{"formula": "gaseous TeH(NEt2)", "case": "name: (diethylamido)hydridotellurium", "xc": "ωB97M-V//ωB97X-D3(BJ)", "Te 5p character of the excess-electron orbital in the fragmented anion [%]": 95, "excess-electron orbital RMS radius, dissociated anion [Å]": 1.9}